Calculated properties

- amorphous oxide of In and Ga in the atomic ratio 1:1, O atom (bonded to 1 In and 2 Ga; 2.94 Å from the defect) at an O vacancy holding one H (charge +1; as H on metal; the missing O was bonded to 1 In and 2 Ga; nearest metals Ga at 1.6 Å, In at 2.1 Å, Ga at 2.1 Å, In at 3.5 Å and Ga at 3.7 Å): LAK on r²SCAN geometries (remark: such values missed their lab check; a learned potential made the glass) quadrupole coupling C_Q of ¹⁷O 4.08 MHz
- C2SiTi3 (P6_3/mmc, No. 194), niobium diffusing by the vacancy mechanism, on the Si sublattice, in a pair with one Si vacancy: r2SCAN meta-GGA Bader charge of Nb (at the transition state) -0.43 e, magnetic moment of Nb (at the transition state) 0 μB, relaxation volume (at the transition state) 4.8 Å³, shortest Nb-Ti distance (at the transition state) 2.47 Å, shortest Nb-Si distance (at the transition state) 2.59 Å
- bixbyite In2O3 (Ia-3, No. 206), germanium–zinc defect pair (Ge_In–Zn_In), charge 0, on the In site with 6 O at 2.18 Å and the In site with 6 O at 2.13 to 2.23 Å, atom: O with 1 Ge at 1.88 Å and 2 In at 2.15 to 2.21 Å, 1.9 Å from the defect: PBEsol ΔSCF on r²SCAN geometries (remark: such values missed their lab check) core-level O 1s binding-energy shift (relative to the perfect crystal) -0.14 eV
- amorphous In-Ga oxide (In:Ga = 3:1), O atom (bonded to 3 In and 1 Ga; 3.47 Å from the defect) at an O vacancy holding two H (charge +2; as one H on metal and a hydroxyl; the missing O was bonded to 4 In; nearest metals In at 2.2 Å, In at 2.2 Å, In at 2.2 Å, In at 2.7 Å and In at 3.8 Å): r2SCAN meta-GGA (remark: not checked against measurements; a learned potential made the glass; without the cell's charged background, about 0.2 eV higher per unit of positive charge; with the core hole its sign may differ) initial-state O 1s binding-energy shift (relative to its element's mean in the defect-free film) 0.33 eV, initial-state O 1s binding-energy shift (relative to the same atom without the defect) 0.10 eV
- Si-Ge oxidation reaction of Si(GeH3)(OH)F-GeH3 (a molecular model of SiGe) with aqueous peroxyacetic acid, 3 additional explicit water molecules, 1 M etchant, stepwise oxidation: LC-ωPBE-D3(BJ)/SMD//B3LYP-D4 (remark: this method missed its lab check; the change with temperature is unreliable; ωB97M-V's barriers for Ge and SiGe are far above those from measured etch rates) log10 of the Eyring rate per bond in s⁻¹ (80 °C, 1 mol/L of etchant) -1.2
- H3O⁺-mediated Si–O bond hydrolysis in Si(OSiH3)F2–OSiH3 (SiO2 cluster model) in aqueous solution, explicit solvation by 4 further H2O, 1 mol dm⁻³ etchant, by an associative mechanism: ωB97M-V/SMD//B3LYP-D4 (remark: this method missed its lab check; probably too high, as the hydronium must stay beside the bond) Gibbs energy of the product complex relative to the separated reactants (25 °C) 44.4 kJ/mol
- GaN, arsenic–scandium defect pair (As_N–Sc_Ga), charge +2, spin 1, about Cs symmetry, nucleus: Ga with 3 N at 1.89 to 1.91 Å and 1 As at 2.39 Å, 2.39 Å from the atom with the most spin: PBEsol on HSE06 geometries quadrupole coupling eQVzz/h of ⁶⁹Ga 40.1 MHz, net spin on the atom (in its Voronoi cell) 0.053 electrons
- polar Pca2₁ phase of ZrO2 doped with N on 3.12% of anion sites and compensated by vacancies on 1.56% of O sites, (111) film at +2% biaxial strain (Zr32O61N2 cell), homogeneous polar-to-reversed-polar path via tetragonal symmetry: r²SCAN+rVV10 (remark: not checked against measurements; probably an upper bound; the tetragonal structure is distorted) switching barrier 22.1 meV per formula unit
- inward diffusion of B at the Al/Rh-terminated RhAl(110) surface, 1.3 B atoms/nm², from its most stable site up to 2.15 Å deep to that 2.15 to 4.3 Å deep: rev-vdW-DF2 + harmonic transition-state theory (remark: not checked against measurements) log10 of the rate constant in s⁻¹ (200 °C) -12.0, log10 of the rate constant in s⁻¹ (300 °C) -7.6, log10 of the rate constant in s⁻¹ (400 °C) -4.6
- AsGa, boron–tellurium defect pair (B_Ga–Te_As), charge +1, C3v symmetry, local vibrational mode: the 2nd highest of 2: HSE06 at r²SCAN's lattice harmonic wavenumber (64-site cell, one k-point) 447 cm-1
- amorphous oxide of Ga and Zn in the atomic ratio 5:1, O atom (bonded to 2 Ga and 1 Zn at 1.82 to 2.04 Å), defect-free, melt-quenched sample 7: LAK on r²SCAN geometries (remark: such values missed their lab check; a learned potential made the glass) quadrupole coupling C_Q of ¹⁷O 5.65 MHz
- zircon (O4SiZr), nitrogen–phosphorus defect pair (N_O–P_Si), charge -2, Cs symmetry, atom: the defect's P, with 1 N, 2 O and 1 Si as neighbours: r2SCAN meta-GGA on-site force constant (stiffest axis, with all other atoms held) 63.0 eV/Å², on-site force constant (middle axis, with all other atoms held) 34.2 eV/Å², on-site force constant (softest axis, with all other atoms held) 31.3 eV/Å²
- diamond cubic Si (Fd-3m), Bi on Si's site, charge 0, spin 1/2, about Td symmetry, nucleus: Bi with 4 Si at 2.63 Å, part of the defect, 2.63 Å from the atom with the most spin: DD-PBE0 on HSE06 geometries (remark: the cell is far too small for this state) net spin on the atom (in its Voronoi cell) 0.011 electrons
- surface reaction H2O(ads) → OH(ads) + H(ads) on Cp-covered Ru(0001) (1.9 Cp nm⁻²), in-plane cell area 1.59 nm²: optB88-vdW//rev-vdW-DF2 (remark: not checked against measurements) reaction energy (each species adsorbed separately) -0.52 eV
- aqueous wet-etch step in which two HF together break the Si-O bond of the SiO2 model Si(OH)3-OSi(OH)3, with 3 extra water molecules treated explicitly, 1 mol L⁻¹ preassembled etchant, via an associative pathway: ωB97M-V/C-PCM//B3LYP-D4 (remark: this method missed its lab check) Gibbs energy of the product complex relative to the separated reactants (25 °C) 9.1 kJ/mol
- ordered Hf0.5Zr0.5O2 (Pc, No. 7), silicon–silicon defect pair (Si_Hf–Si_Hf), polar orthorhombic phase, Hf and Zr in alternate (001) planes, charge -1, spin 1/2, about C1 symmetry, nucleus: O with 1 Si at 1.67 Å and 2 Zr at 2.19 to 2.38 Å, 2.38 Å from the atom with the most spin: PBEsol on HSE06 geometries (remark: this charge is never the stable one) isotropic ¹⁷O hyperfine coupling a -0.60 MHz, axial ¹⁷O hyperfine coupling b (A∥ = a + 2b) -3.00 MHz, quadrupole coupling eQVzz/h of ¹⁷O -3.34 MHz, net spin on the atom (in its Voronoi cell) 0.041 electrons
- Si2Ti(0001) surface (P6_222, No. 180), structure type C40, slab: 19.7 Å, surface cell: 1×1, relaxed, layer spacing at cleavage plane: 2.19 Å, termination: Ti + Si on each face: r2SCAN meta-GGA work function 3.75 eV [expt.: Si2Ti (Fddd): work function = 3.95 eV]
- sapphire (Al2O3), ruthenium replacing aluminum, charge +1, spin 1, about C1 symmetry, nucleus: Ru with 6 O at 1.93 to 1.99 Å, part of the defect and with the most spin: DD-PBE0 on HSE06 geometries (remark: transition-metal guests' couplings missed their lab check; the orbital term is left out, and may be large) isotropic ¹⁰¹Ru hyperfine coupling a 83.5 MHz, axial ¹⁰¹Ru hyperfine coupling b (A∥ = a + 2b) -20.3 MHz
- Ge_In-H complex near the a-HfO2/a-In2O3 interface, distance from interface 1 into the amorphous In2O3: 3.1 Å: HSE06 hybrid DFT (remark: one site in one model; includes a wider rearrangement of the stack; its depth differs with its charge; not checked against measurements) binding energy (positive if bound) relative to interstitial H 4.9 Å into the amorphous In2O3 (Fermi level at the VBM of amorphous In2O3) -0.32 eV, binding energy (positive if bound) relative to interstitial H 4.9 Å into the amorphous In2O3 (Fermi level at mid-gap of amorphous In2O3) -0.32 eV
- β-Ga2O3, silver replacing gallium, charge +1, spin 1/2, on the Ga site with 6 O at a mean 2.00 Å, about C1 symmetry, nucleus: Ga with 6 O at 1.93 to 2.04 Å, 4.97 Å from the atom with the most spin: DD-PBE0 on HSE06 geometries (remark: the isotropic part lacks core polarization) isotropic ⁶⁹Ga hyperfine coupling a -21.4 MHz, axial ⁶⁹Ga hyperfine coupling b (A∥ = a + 2b) 0.58 MHz
- COH* → CO* + H* step on ZrSi2(021) with Si termination and axes c < a < b: rev-vdW-DF2 O-H distance in the transition state (breaking bond) 1.25 Å, magnitude of the transition state's imaginary frequency (rigid slab) 1261 cm-1, net Bader charge on the adsorbate in the transition state -1.38 e, zero-point correction to the forward barrier -0.16 eV
- Si2H6 adsorbed on bare InP(110), coverage 0.68 per nm², intact: r²SCAN+rVV10 vacuum level shift on adsorption -0.28 eV
- H2O* dissociation to OH* and H* on the Mo(110) surface with 2.3 preadsorbed EtCp ligands per nm², in-plane cell area 1.75 nm²: RPBE//rev-vdW-DF2 (remark: any barrier to entering the layer is left out) energy of the transition state relative to the gas-phase reactant 0.75 eV
- F-terminated m-HfO2(-111) (18.3 F nm⁻²), surface F atom (bonded to Hf, and to Al of the adsorbate; 0.4 Å below the adsorbate-free surface's top heavy atom) beside reacted AlHMe2 (split into CH3Al (on F) and CH4 (with no bond to the surface)), coverage 0.76 × 10¹⁴ cm⁻²: PBEsol ΔSCF on r²SCAN+rVV10 geometries (remark: its lab check passed, but had no case like this; the surface is metastable, as it has a lower form; other products may be lower; less sure, as electrons probably drifted into a level that the hole pulls down) core-level F 1s binding energy (from the vacuum level of the adsorbate-free surface, calibrated to one measured line) 693.12 eV
- adsorbate-free Ir (111) facet, surface Ir atom (bonded to 9 Ir, and to C and Ir of the adsorbate; 0.2 Å above the adsorbate-free surface's top heavy atom) beside intact adsorbed (1,5-cyclooctadiene)(ethylcyclopentadienyl)iridium, coverage 0.63 × 10¹⁴ cm⁻²: r²SCAN on r²SCAN+rVV10 geometries (remark: partly dissociated, with a bond stretched by over 18%) Bader charge of Ir (ground state) 0.03 e, Bader charge of Ir (with the core hole, counting its charge) -0.13 e
- zinc blende Al0.67Sc0.33N with As on 8.33% of the anion sites, stress-free, one quasi-random Al32Sc16N44As4 cell: r2SCAN meta-GGA (remark: not checked against measurements) energy relative to the wurtzite phase 103.6 meV per formula unit
- a free-standing (0001) film of 8 cation layers cut from hexagonal (P-3m1) La2O3, indexed on a 3.9 × 3.9 × 6.1 Å cell, bare: PBEsol on r²SCAN+rVV10 geometries (remark: not checked against measurements) surface energy (mean of both faces) 0.79 J/m², energy relative to the bulk hexagonal (P-3m1) phase 165.5 meV per cation, magnitude of the difference between its faces' vacuum levels 0.00 eV
- intermediate minimum on the potential energy surface for the gas-phase ligand exchange Rh(CH3)2Cl + Al(CH3)3 → Rh(CH3)3 + Al(CH3)2Cl, singlet spin state, old bonds retained alongside the new: r²SCAN-D4//ωB97X-D3(BJ) (remark: not checked against measurements) enthalpy at 298 K relative to the separated reactants -190.9 kJ/mol
- NTa (P-62m, No. 189), solute Mn atoms, chemical potentials bounded by the elemental phases or spontaneous vacancy formation, competing compounds not considered: optB86b-vdW on r²SCAN geometries (remark: the same calculation in r2SCAN missed its lab check; may not be converged with the cell's size; this route is in doubt) equilibrium activation energy of diffusion by Ta vacancies, from its most stable site (Ta-rich) 7.28 eV, equilibrium activation energy of diffusion by Ta vacancies, from its most stable site (N-rich) 4.60 eV
- thermal ALD of HfSi on Si-terminated HfSi(210) (axes b < c < a) from Hf(CH3O)(MeCp)2(CH3), then Si2H6, doses: 10 Pa for 2 s then 100 Pa for 10 s, with 5 s purges: a mean-field microkinetic model on RPBE//rev-vdW-DF2 (worse than guessing on published processes) (remark: this model missed its lab check; the model has no sink for the precursor's carbon, so any that stays limits growth; no growth of HfSi; that may be false, as this functional puts deposition too far uphill) net Hf growth per cycle (400 °C) 0.00 atoms/nm², net Si growth per cycle (400 °C) 0.00 atoms/nm²
- α-cristobalite SiO2(101) with 4.9 single silanols per nm², reaction O-ZnCl* + H2O → O-Zn(OH)* + HCl (co-reactant's ligand exchange; following O-H* + ZnCl2 → O-ZnCl* + HCl; the grafted Zn is bonded to one O and one OH of the surface), 1.63 nm² cell: transition-state theory on HSE06-D3(BJ)//r²SCAN+rVV10 (remark: r2SCAN+rVV10 missed its lab check on barriers; the products lie above the transition state) log10 of the rate of crossing the barrier in s⁻¹ (from the gas at 1 Torr, per free site, 200 °C) -2.9, log10 of the rate of crossing the barrier in s⁻¹ (from the gas at 1 Torr, per free site, 300 °C) -2.1, log10 of the rate of crossing the barrier in s⁻¹ (from the gas at 1 Torr, per free site, 400 °C) -1.5, log10 of the rate constant of crossing the barrier in s⁻¹ (from the adsorbed state, 100 °C) -5.9, log10 of the rate constant of crossing the barrier in s⁻¹ (from the adsorbed state, 200 °C) -2.1, log10 of the rate constant of crossing the barrier in s⁻¹ (from the adsorbed state, 300 °C) 0.3
- reaction 2 Ni(iPr-dad)2(g) + 3 Al(CH3)3(g) → Ni2Al3(s) + 11 CH3CCH(g) + 8 HCN(g) + 39/2 H2(g), iPr-dad: 1,4-diisopropyl-1,4-diazabutadiene: r²SCAN+rVV10//rev-vdW-DF2 (remark: this method missed its lab check, putting depositions too far uphill) electronic reaction energy 41.63 eV, reaction free energy with each gas at 1 bar (200 °C) 13.46 eV, reaction free energy with each gas at 1 bar (300 °C) 8.67 eV, reaction free energy with each gas at 1 bar (400 °C) 3.86 eV